DFT results

Q: What does r²SCAN give for HgS4SnTl2 (space group I-42m)?
A: The crystallographic density Dx is 6.74 g/cm³, the energy relative to competing phases is 16 meV/atom and the cohesive energy (E_coh) is 2.89 eV/atom.
Experiment gives it a density of 6.876 g/cm³ (tetragonal, calculated from X-ray cell).

Task: estimate the r²SCAN+rVV10 result for CdZnAs2 (space group Pca21).
Answer: crystallographic density Dx 6.38 g/cm³, energy relative to competing phases 32 meV/atom and cohesive energy (E_coh) 2.43 eV/atom